r2SCAN+rVV10 run on PtSeTe/GeH vdW heterojunction finished: binding energy = 8.87 meV/Å², spacing = 2.89 Å, interface dipole = 0.00900 eV
r2SCAN+rVV10 run on BiTeCl on WSeTe (remark: unreliable, as it has next to no gap) finished: binding energy = 12.6 meV/Å², spacing = 3.57 Å, interface dipole = 0.227 eV
r2SCAN+rVV10 run on PtTeSe/PtSeTe vdW heterojunction finished: binding energy = 15.3 meV/Å², spacing = 3.51 Å, interface dipole = 0.328 eV
r2SCAN+rVV10 run on phosphorene/MoxW1−xS2 (x = 0.5) vdW heterojunction finished: binding energy = 18.9 meV/Å², spacing = 3.43 Å, interface dipole = -0.00507 eV